First-principles data

Task: estimate the VASP (PBEsol) result for MgTe with 25% CdTe, doped with 10^17.5 cm⁻³ Cu and 10^16.3 cm⁻³ In, grown at 900 °C with anion share 0.8 (remark: in holes, at the solubility limit).
Answer: log10 doping limit (cm⁻³) 16.48

Task: estimate the r²SCAN result for Sc₂CF₂ (P3̄m1).
Answer: shear elastic modulus 56 GPa and Young's modulus (Y) 133 GPa

Q: What does VASP (PBE, initial state) give for the Si–NH–Si dimer with H₃C on the left and OCH₃ on the right at +1% applied strain?
A: The oxygen 1s binding-energy shift ΔE_B is 0.06 eV and the Si 2p CLS (left atom) is 0.19 eV.

Q: What does PET-MAD, on structures that it relaxed and DFT didn't give for the (131) surface plane of LaNiGa₂ (Cmmm) (remark: on (131), nearest to Ga and La)?
A: The MLIP activation barrier E_a for NH₃ dissociation from the gas phase at MLIP-optimized geometries is 0.09 eV, the MLIP activation barrier E_a for dissociation of adsorbed NH₃ at MLIP-optimized geometries is 1.00 eV, the NH₃ dissociation TS energy from a machine-learning potential on structures it optimized is 0.09 eV and the co-adsorption energy of neighbouring NH₃ fragments from a machine-learning interatomic potential at its own optimised geometries is -0.68 eV.

Task: estimate the r²SCAN result for Mg2FeH6 (Fm-3m).
Answer: magnetic moment per atom 0.00 μB per atom

Task: estimate the GGA-PBE result for H2N–Si–NH–Si–OH dimers at +1.5% strain.
Answer: combined strain and steric hindrance energy -0.16 eV per dimer

Q: What does r²SCAN give for YZr₃N₅ (Cm)?
A: The calculated smallest direct band-gap energy E_g,dir is 1.36 eV.

Q: What does r²SCAN give for Gd₃O₄F (I4̄m2)?
A: The density is 7.15 g cm⁻³, the energy above the convex hull of competing phases is 193 meV/atom and the cohesion energy is 6.71 eV atom⁻¹.